Computed values

According to DFT (PBEsol), Ti3Mo3Al2 (R32) has a density of states within about 0.2 eV of the Fermi level of 1.177 states/eV per atom, a shear modulus (Hill average) of 60.33 GPa, a Young's modulus (Hill average) of 161.9 GPa, an elastic constant C11 of 247.8 GPa, an elastic constant C12 of 133.6 GPa and an elastic constant C13 of 127.5 GPa.
According to DFT (r2SCAN), a Sb atom occupying a P lattice site (site 2 of 2) in ordered MgSiP1.5As0.5 (C2) (substituted fraction x = 1/12) has a substitution energy of 1.1 eV.
According to r²SCAN+rVV10, I substituting for Te in Pb2SnSe2Te (P-3m1) (1 in 4) has a substitution energy of 0.0 eV.
According to TASK, a neutral Ge-on-Ca antisite defect in BaCaGeS4 (P21/m) (56 atoms per supercell) has a calculated widest gap near the Fermi level of 3.358 eV and a calculated gap between filled and empty levels of 3.358 eV.
According to v2-sregTM, a (100)-oriented film of Ni2InSn2 (approximately 9 Å in thickness, {100}-oriented with respect to the parent tetragonal axes) has a density of states within about 0.2 eV of the Fermi level of 0.452 states/eV per atom.
According to hybrid DFT (HSE06), an Y2Au2Bi(100) slab (P4/mbm) (7.9 Å thick film) (remark: doubtful: it includes the strain energy of another functional's geometry) has a surface energy of 1.0 J/m².
At the DFT (PBEsol) level, an O atom occupying a F lattice site in SrY2F8 (P4/mmm) (substituted fraction x = 1/24) shows a substitution energy of 4.0 eV.
According to HSEsol, Sc2Zn3In3 (Pmmm) has a density of states within about 0.4 eV of the Fermi level of 0.371 states/eV per atom.
According to DFT-LDA, a RbFeS2(001) slab (C2/c) (7.2 Å thick film) has a net magnetic moment of 0.6 μB per atom.
At the MS0 level, NaPdO6I (P312) shows a calculated widest gap near the Fermi level of 2.369 eV and a calculated gap between filled and empty levels of 2.369 eV.
At the hybrid DFT (HSE06) level, Cs3Rb2AuBiSb (R3m) shows a volume of 45 Å³ per atom.
At the DFT-LDA level, a neutral As-on-P antisite defect (site 2 of 2) in In7P2As4Sb (P1) (42 atoms per supercell) shows a calculated gap between filled and empty levels of 0.000 eV.